Calculated properties

At the PBEsol level, GaP [No. 166] (-1.5% (0001) biaxial strain) (remark: doubtful) shows a mean high-frequency relative permittivity of 12.56 and a polarization-averaged long-wavelength refractive index of 3.543. Experimentally, unstrained GaP (F-43m) has an electronic permittivity of 9.04 (300 K) and a refractive index of 3.45 (at 560 nm).

According to mBJ, In4SbAs2P [No. 111] has an electron effective mass of 0.05 m0.

At the LDA level, 4H-Ge (+3% biaxial (0001) strain at constant perpendicular cell length) shows a theoretical band gap of 0.00 eV.

According to vdW-DF2, ScB7N8 [No. 44] has a theoretical band gap of 0.00 eV.

According to HSE06, a two-dimensional (2D) nanosheet of AlN (+1.6% in-plane biaxial strain) has a theoretical E_g (direct) of 4.712 eV.

According to PBE, SnGe3 [No. 115] (+2% biaxial (100) strain at constant perpendicular cell length) has a frequency of the lowest Γ-point optical mode (negative values denote imaginary frequencies) of 62.61 1/cm.

According to PBE, SmV4P2 [No. 136] has an atomic volume of 15.3 Å³/atom.

According to HSE06@PBE, Cd3Ga2SnO8 [No. 8] has a theoretical band gap of 2.12 eV.

At the PBEsol level, bcc Sr shows an incompressibility of 12 GPa. Experimentally, Sr (Fm-3m) has a bulk modulus of 11.6 GPa (298 K, isothermal).

According to r²SCAN, Sr2HfSnO6 [P4/mmm] (remark: doubtful: it includes the strain energy of another functional's geometry) has an E_form of -3.13 eV per atom.

According to rev-vdW-DF2, cubic ScN has a Poisson's ratio (Hill) of 0.189, a longitudinal sound velocity v_l (polycrystalline) of 9.947 km/s, an aggregate shear-wave velocity V_S of 6.162 km/s and a θ_D^el of 900.3 K. Experimentally, it has a Debye temperature of 721 K.

According to r²SCAN, Ti2InC MAX phase (+1.5% (11-20) biaxial strain) has a theoretical band gap of 0.00 eV. When unstrained Ti2InC (P63/mmc) is measured, the band gap is 0 eV (a metal, no gap).